Simulation summary

Formula  Symmetry  Theory  Remark  Formation enthalpy [eV atom⁻¹]
Zr3VN2  Amm2  TPSS  doubtful: it includes the strain energy of another functional's geometry  -1.16
Mg2SeTe  I-42d, #122  PET-OMat-S+D3(BJ) (machine-learned potential)  -  -1.01